Simulation summary

MACE-MPA-0 (machine-learned potential) gives HfZr2N3 (space group C2/m) a lowest optical-branch frequency at the BZ center (negative for an imaginary mode) of 95.65 cm^-1.
r2SCAN+rVV10 gives P substituting for Se in a sheet of HfSe2 (under -0.8% of biaxial strain in its plane, 12.5% P) (remark: doubtful) a workfunction of 6.16 eV.